vdW-DF-cx run on AgLiCl₂(112̄0) slab (R3m, #160), 8.0 Å thick film finished: surface energy per unit area = 0.3 J/m2
MACE-MPA-0+D3(BJ) (machine-learned potential) run on yttrium tantalate(001) slab (P2₁, #4), 5.3 Å thick film finished: surface energy per unit area = 2.2 J/m2
WC run on CsCl-type nickel monoaluminide(110) slab, 16.2 Å thick film (remark: doubtful: it includes the strain energy of another functional's geometry) finished: surface energy per unit area = 1.8 J/m2
DFT (LDA) run on ordered IrPdGe₀.₅Si₀.₅(112̄0) slab (P3m1, #156), 4.1 Å thick film (remark: doubtful: it includes the strain energy of another functional's geometry) finished: surface energy per unit area = 2.2 J/m2
DFT (LDA) run on FeNiB (Ima2), (010) surface, 7.5 Å film (remark: doubtful: it includes the strain energy of another functional's geometry) finished: surface energy per unit area = 3.8 J/m2
r2SCAN+D3(BJ) run on PdHf₂(100) slab (I4/mmm, #139), 8.2 Å thick film (remark: doubtful: it includes the strain energy of another functional's geometry) finished: surface energy per unit area = 2.5 J/m2
PET-OMAD-S (machine-learned potential) run on Ag₃Mg(100) slab (I4/mmm, #139), 8.2 Å thick film finished: surface energy per unit area = 1.1 J/m2
PBE+D3 run on ordered Mg₀.₂₅Cd₀.₂₅Zn₀.₅O(010) slab (Amm2, #38), 3.9 Å thick film (remark: doubtful: it includes the strain energy of another functional's geometry) finished: surface energy per unit area = 2.7 J/m2
PET-MAD-S 1.6 (machine-learned potential) run on CdAu(112̄0) slab (P6̄m2, #187), 6.1 Å thick film finished: surface energy per unit area = 0.6 J/m2
DFT-PBEsol run on CrTiN₂(110) slab (P4/mmm, #123), 6.2 Å thick film finished: surface energy per unit area = 1.4 J/m2
DFT-r2SCAN run on Hf₃Si₂(100) slab (P4/mbm, #127), 10.5 Å thick film finished: surface energy per unit area = 2.5 J/m2
PET-OMat-S (machine-learned potential) run on ZnIn2 (I4/mcm), (101) surface, 4.4 Å film finished: surface energy per unit area = 0.5 J/m2
DFT-PBE run on RuIr2 (P-3m1), (0001) surface, 20.1 Å film finished: surface energy per unit area = 2.0 J/m2
DFT-PBE run on rubidium fluorosilicate(110) slab (Fm3̄m, #225), 9.2 Å thick film finished: surface energy per unit area = 0.2 J/m2
MACE-MPA-0 (machine-learned potential) run on BiNi₂Y₂Sb(112̄0) slab (R3m, #160), 6.7 Å thick film finished: surface energy per unit area = 1.1 J/m2
MACE-MPA-0 (machine-learned potential) run on ordered Sn₀.₅Ge₀.₅O₂(100) slab (Pmn2₁, #31), 4.6 Å thick film finished: surface energy per unit area = 1.5 J/m2
DFT-r2SCAN run on Co2NiSi6 (P-3m1), (11-20) surface, 5.7 Å film finished: surface energy per unit area = 1.9 J/m2
PET-OMat-S (machine-learned potential) run on MgCo3O4 (C2/m), (100) surface, 9.5 Å film (remark: not the ground state) finished: surface energy per unit area = 1.7 J/m2
DFT (LDA) run on La₃SiI₅(100) slab (P1̄, #2), 7.8 Å thick film (remark: doubtful: it includes the strain energy of another functional's geometry) finished: surface energy per unit area = 0.3 J/m2
WC run on GaIn₂P₃(010) slab (Imm2, #44), 6.1 Å thick film (remark: doubtful: it includes the strain energy of another functional's geometry) finished: surface energy per unit area = 0.8 J/m2
MACE-MPA-0 (machine-learned potential) run on silver gallium oxide(112̄0) slab (P3m1, #156), 4.8 Å thick film (remark: doubtful: the cells may differ in a second way, such as a distortion that only some of them made, so their differences needn't come from the stated change) finished: surface energy per unit area = 0.1 J/m2
PET-OMat-S (machine-learned potential) run on InAl2As3 (Imm2), (010) surface, 18.7 Å film finished: surface energy per unit area = 0.7 J/m2
MEAM (force field) run on B2 MnNi(110) slab (Pm3̄m, #221), 8.3 Å thick film finished: surface energy per unit area = 1.2 J/m2
DFT-PBEsol run on WC-type zirconium monotelluride(112̄0) slab, 3.8 Å thick film (remark: doubtful: it includes the strain energy of another functional's geometry) finished: surface energy per unit area = 1.2 J/m2
DFT (LDA) run on SnOS (P213), (001) surface, 5.7 Å film finished: surface energy per unit area = 0.5 J/m2
DFT-PBEsol run on VGaS₄(110) slab (Cmcm, #63), 11.3 Å thick film finished: surface energy per unit area = 0.8 J/m2
DFT-PBE run on WTaN₂(112̄0) slab (P6̄m2, #187), 4.4 Å thick film finished: surface energy per unit area = 2.4 J/m2
DFT-r2SCAN run on Sn₃SeTe₂(101̄0) slab (P3̄m1, #164), 15.1 Å thick film (remark: doubtful: it includes the strain energy of another functional's geometry) finished: surface energy per unit area = 0.3 J/m2
DFT-PBEsol run on CdZnSeTe (P3m1), (11-20) surface, 8.7 Å film (remark: doubtful: it includes the strain energy of another functional's geometry) finished: surface energy per unit area = 0.2 J/m2
PET-MAD-S 1.6 (machine-learned potential) run on ordered AlAs₀.₅Sb₀.₅(112̄0) slab (P3m1, #156), 8.4 Å thick film finished: surface energy per unit area = 0.6 J/m2
Buckingham (force field) run on brookite titanium dioxide(010) slab, 13.8 Å thick film finished: surface energy per unit area = 2.2 J/m2; vs experimental value: TiO2 (brookite, Pbca): mean surface energy 1 J/m² (calorimetry)
DFT-PBE run on NiO (Fm-3m), (001) surface, 12.6 Å film (remark: not the ground state) finished: surface energy per unit area = 0.6 J/m2